{"formula": "Ba2Sc2O5", "sg": "Ima2", "xc": "hybrid DFT (HSE06)", "theoretical largest eigenvalue gap in the neighborhood of the Fermi level [eV]": 4.207, "theoretical occupied-unoccupied gap [eV]": 4.207}
{"formula": "ordered W0.5Mo0.5S2", "case": "two-dimensional (2D) nanosheet", "xc": "GFN1-xTB (tight binding)", "theoretical largest eigenvalue gap in the neighborhood of the Fermi level [eV]": 1.656, "theoretical occupied-unoccupied gap [eV]": 1.656}